DFT results

A (10-10)-oriented surface of BaHfS3 [No. 167] (6.1 Å film) was studied in DFT (PBEsol), where its surface energy equals 0.7 J/m². LuLi2Ag3 [No. 164] was studied in PET-OMAD-S (machine-learned potential), where its shear modulus (Hill average) equals 18.62 GPa, its Young's modulus (Hill average) equals 50.02 GPa, its highest zone-centre vibration of the computed cell equals 355.0 cm⁻¹, its Poisson's ratio (Hill average) equals 0.343, its longitudinal speed of sound in a polycrystal equals 3.134 km/s and its transverse speed of sound in a polycrystal equals 1.531 km/s. Within MS1, La2SeS3 [Pc] (remark: doubtful: it includes the strain energy of another functional's geometry) is found to have a formation energy of -2.0 eV per atom. Within hybrid DFT (HSE06), Pb3SSe2 [No. 15] is found to have a lattice constant a of 7.475 Å, a lattice constant b of 12.96 Å and a lattice constant c of 7.476 Å. Hf substituting for Ta in Ba2CoTaO6 [Fm-3m] (1 in 4) was studied in DFT (PBEsol), where its substitution energy equals -0.1 eV. ordered Mg0.5Hg0.5I [No. 166] was studied in SevenNet-l3i5 (machine-learned potential) (remark: doubtful: it relaxed to a cell whose proportions differ from the given one's by over 8%; without LO-TO splitting), where its highest zone-center phonon equals 233 cm⁻¹. A (11-20)-oriented surface of RbLiSnCl6 [No. 149] (9.7 Å film) was studied in PBEsol+D3(BJ), where its ionization energy equals 6.1 eV. ZrOs3B2 [P6/mmm] was studied in RPA@PBEsol (remark: doubtful: it includes the strain energy of another functional's geometry), where its formation energy equals -0.3 eV per atom.